| compound | case | functional | remark | (+1/0) charge transition level above the a-Si₃N₄ VBM [eV] |
|---|---|---|---|---|
| an O vacancy near the interface of SiO2 on Si3N4 | 1.5 Å into the amorphous SiO2 from interface 1, at a site bonded to 2 Si | HISS | one site in one model; one charge is only metastable; includes a wider rearrangement of the stack; the carrier is trapped on other atoms nearby; the same calculation in HSE06 missed its lab check | -0.61 |